Computed values

K₂NpCl₆ (C2/m) by r²SCAN+U => magnetization 0.12 T
LiEuSiO4 (P21/c) by DFT (r2SCAN) => magnetization 0.81 T
Ti₂Au₃Zn (P3̄m1) by DFT (r2SCAN) => magnetization 0.17 T, Fermi-level spin polarization 34 %
Co₃Ni₂Pt₃ (Immm) by DFT (r2SCAN) => magnetization 1.00 T, Fermi-level spin polarization -68 %
KAuUSe₃ (Cmcm) by r²SCAN+rVV10 => magnetization 0.15 T
YFe2Ge2 (I4/mmm) by DFT (r2SCAN) => magnetization 0.74 T, Fermi-level spin polarization -4 %
FeCu₃ (R3̄m) by DFT (r2SCAN) => magnetization 0.71 T, Fermi-level spin polarization -37 %
UPu2S5 (Pnma) by DFT (r2SCAN) => magnetization 0.79 T, Fermi-level spin polarization 100 %
CoIr7 (Fm-3m) by DFT (r2SCAN) => magnetization 0.35 T, Fermi-level spin polarization -11 %
TiNb₂Se₄S₂ (R3m) by r²SCAN+rVV10 => magnetization 0.11 T, Fermi-level spin polarization -47 %
ScNi6Al6 (Immm) by DFT (r2SCAN) => magnetization 0.032 T, Fermi-level spin polarization 17 %
MgV₄O₁₀ (P1̄) by r²SCAN+U => magnetization 0.11 T
Tl₂VSe₂F (P2₁/m) by DFT (r2SCAN) => magnetization 0.17 T
(NH4)3KCu2Cl8·4H2O (P-4) by r²SCAN+rVV10 => magnetization 0.053 T
Ti₄Ni₃Pd (R3̄m) by DFT (r2SCAN) => magnetization 0.25 T, Fermi-level spin polarization 29 %
FeV(PO₄)₂ (P1) by r²SCAN+U => magnetization 0.081 T
Rb₂NiFeSe₄ (Fddd) by r²SCAN+rVV10 => magnetization 0.10 T
Ti₂VCo (Fm3̄m) by DFT (r2SCAN) => magnetization 0.37 T, Fermi-level spin polarization -76 %
Ni₈Ir₂Ge (C2/m) by DFT (r2SCAN) => magnetization 0.43 T, Fermi-level spin polarization -52 %
Na₂PbPuF₈ (Pmmm) by DFT (r2SCAN) => magnetization 0.26 T
FeTiIrO6 (P-31c) by r²SCAN+U => magnetization 0.37 T, Fermi-level spin polarization 100 %
Y₂Mg₂Ni₁₅ (R3̄m) by DFT (r2SCAN) => magnetization 0.27 T, Fermi-level spin polarization -57 %
CsBiVI₆ (P312) by r²SCAN+U+rVV10 => magnetization 0.081 T
LiTlPu₂Te₄ (Cm) by r²SCAN+rVV10 => magnetization 0.22 T
YRhBi₂ (P4/nmm) by r²SCAN+rVV10 => magnetization 0.048 T, Fermi-level spin polarization 3 %
CoPd₂Au (P4/mmm) by DFT (r2SCAN) => magnetization 0.52 T, Fermi-level spin polarization -66 %
K₄NaMn₃Br₁₂ (Im3̄m) by r²SCAN+U+rVV10 => magnetization 0.27 T, Fermi-level spin polarization 100 %
CoPt₂Zn (Pmmm) by DFT (r2SCAN) => magnetization 0.53 T, Fermi-level spin polarization -29 %
CuH₂C₁₀O₄F₁₂ (P1̄) by r²SCAN+rVV10 => magnetization 0.036 T
Cs₂AgPu₃O₁₂ (R3̄m) by DFT (r2SCAN) => magnetization 0.036 T
HfNi₁₅Zn₄ (P4/mmm) by DFT (r2SCAN) => magnetization 0.30 T, Fermi-level spin polarization -64 %
MgMn2O(PO4)2 (Pnma) by r²SCAN+U => magnetization 0.58 T